First-principles data

| Crystal | System | Theory | Remark | net Mo loading per cycle at T = 100 °C [atoms/nm²] | net Mo loading per cycle at T = 200 °C [atoms/nm²] | net Mo loading per cycle at T = 300 °C [atoms/nm²] |
|---|---|---|---|---|---|---|
| thermal ALD cycle MoCl4 / purge / H2O / purge for Mo on Mo(321) | doses: 10 Pa for 2 s then 100 Pa for 10 s, with 5 s purges | a mean-field microkinetic model on RPBE//rev-vdW-DF2 (worse than guessing on published processes) | this model missed its lab check; every site acts as a step edge in the model; saturation is unsure, as dense layers rebuild the surface; no growth of Mo; that may be false, as this functional puts deposition too far uphill | 0.00 | 0.00 | -0.11 |